| formula | space group | case | method | remark | result |
|---|---|---|---|---|---|
| clean GaP(110) | - | etch step (*P)2(*PCl)GaCl → the surface without it + GaCl(g) (GaCl leaving; once the site has reacted with 1 Cl2), 1.25 nm² slab cell | r2SCAN+rVV10 | not checked against measurements; it's only for a move to another site | reaction energy with the adsorbed products as the final state 1.89 eV |
| stibnite Sb2S3 | Pnma | interstitial Ar | r2SCAN+rVV10 | the guest may have taken a host atom's site | d_NN(Ar–S) at q = +2 3.09 Å |
| a rearranged form of bare C54-TiSi2(001), after adsorbing 7.7 I per nm² | - | 1.57 nm² cell | r2SCAN+rVV10 | a rebuilt layer, which a real surface needn't reach; from a provisional projection | mean ICOHP of the intact back bonds to Si, Ti before the modification (surface Si bonded to 1 I of the added atoms) -2.75 eV; mean ICOHP of the intact back bonds to Si, Ti after the modification (surface Si bonded to 1 I of the added atoms) -2.35 eV |
| bare Ni(111) | - | ordered monolayer of the phosphonic acid C12H24F3O3P (R-PO(OH)2 → RPO3H* + ½ H2, R = 12,12,12-trifluorododecyl), 3.21 molecules per nm², 1 per cell | BEEF-vdW on rev-vdW-DF2 geometries | this kind of calculation missed its lab check; such changes were mostly too negative | work function change upon coating -0.60 eV |
| aqueous-phase reaction of H2O with Si(SiH3)F2-SiH3 (Si cluster model) that breaks the Si-Si bond | - | microsolvated with 1 extra H2O, in neat H2O, adduct-free direct route | r2SCAN-D4/SMD//B3LYP-D4 | this method missed its lab check | ΔG‡ at 25 °C (maximum rise in G from the reactants or any prior minimum) 101.9 kJ/mol; log10(k_Eyring/s⁻¹) per bond at 25 °C in pure water -5.1 |
| Ir(111), with a quarter layer of O in fcc hollows (2×2) | - | F atom (bonded to C; one of 2 alike) of intact adsorbed CF3, coverage 0.98 per nm² | r2SCAN ΔSCF on r2SCAN+rVV10 geometries | its lab check passed, but had no case like this; a bond of the surface opens | F 1s core-level binding energy (CLBE, Fermi-level reference, aligned to one measured peak) 686.73 eV |
| clean AlN(10-10) | - | surface Al atom (bonded to 3 N, and to Xe of the adsorbate; 0.1 Å below the adsorbate-free surface's top heavy atom) beside reacted XeF2 (split into Xe (on Al) and 2 × F (on Al)), coverage 1.08 × 10¹⁴ cm⁻² | PBEsol ΔSCF on r2SCAN+rVV10 geometries | its lab check passed, but had no case like this; its calibration, in a metal, may not carry over; other products may be lower | Al 2p3/2 core-level binding energy (CLBE, from the surface's pre-adsorption vacuum level, aligned to one measured peak) 78.07 eV |
| near-interfacial O_i defect in a heterostructure of a-Al2O3 on bixbyite In2O3(001) | - | 2.7 Å into the amorphous Al2O3 from interface 2, bonded to 1 Al + 1 In + 1 O at charge +2, bonded to 3 Al at charge -2 | hybrid DFT (HSE06) | one site in one model; the defect moves or rebonds away from this site; not converged with the cell's size; its depth differs with its charge; this method missed its lab check | Hubbard U of the defect level, U_eff, with q = -1 as the middle charge state -0.22 eV |
| one adsorbed Zr atom on an Nb(110) substrate | - | - | transition-state theory on PBEsol with r2SCAN+rVV10's prefactor | the same calculation in r2SCAN+rVV10 missed its lab check on barriers; only a scale, as the barrier is under 3 kT | rate constant k_hop(400 °C) per path, easiest direction 8e+10 s⁻¹ |
| near-interface V_Si for HfO2/SiO2 on Si0.75Ge0.25(001) with the in-plane lattice constant of Si | - | 4.5 Å into the Si0.75Ge0.25 from interface 4, the lower (001) face of Si0.75Ge0.25 against SiO2, site bonded to 1 Ge + 3 Si | hybrid DFT (HSE06) | one site in one model | spin-only total magnetic moment of the supercell, charge state 0 0.00 μB; min. Si-Ge distance across vacancy (charge state 0) 3.06 Å |
| gaseous ZnMe(SiMe3) | - | name: methyl(trimethylsilyl)zinc | G0W0@ωB97X-D3(BJ)//ωB97X-D3(BJ) | - | binding energy of occupied level 1 counted down from the HOMO, degenerate levels counted once 8.4 eV |
| pristine Ru(0001) | - | N atom (bonded to 2 C and Zr, and to Ru of the surface; one of 3 alike) of intact adsorbed Zr(NEtMe)4, coverage 0.63 × 10¹⁴ cm⁻² | RPBE ΔSCF on r2SCAN+rVV10 geometries | not checked against measurements | core-level N 1s binding-energy shift (relative to N bonded to 2 C and Zr in gaseous Zr(NEtMe)4, after adding the adsorbate-free surface's work function) 0.82 eV |